Simulation summary

hexagonal Hf2ZrNbN4 [P-6m2]; r²SCAN; unit cell dimension a 3.106 angstrom; unit cell dimension c 10.98 angstrom; density 10.81 g/cm^3; mean nearest-neighbour (NN) spacing 2.238 angstrom; shortest interatomic distance 2.231 angstrom
orthorhombic germanous oxide (GeO) [Imm2]; HSE06; theoretical band gap 3.19 eV
cubic YAg2Al(110) [Fm-3m], 7.1 Å film; LDA; electron work function 3.57 eV
hexagonal tantalum monoarsenide (TaAs) [P63/mmc], (10-10) slab, 14.4 Å film; HSE06 (remark: doubtful: it includes the strain energy of another functional's geometry); γ_surf 1.74 J/m²
fluorite neptunia(110), 9.4 Å film; HSEsol; E_vac − E_VBM 3.99 eV
trigonal BaCoO2(10-10) [P3121], 16.4 Å film; GAM; N(E) within ~0.2 eV of EF 0.710 states/eV per atom; spin polarization near EF -100 %; largest local spin magnetic moment μ_spin 2.445 μ_B
rhombohedral Nb3W4 [R3]; HSE06; N(E) within ~0.4 eV of EF 0.527 states/eV per atom
tetragonal copper aluminium ditelluride (CuAlTe2) [I-42d]; r²SCAN+rVV10; theoretical largest energy gap near the Fermi level 1.701 eV; theoretical gap between the highest occupied and lowest unoccupied levels 1.701 eV [expt.: band gap = 2.06 eV]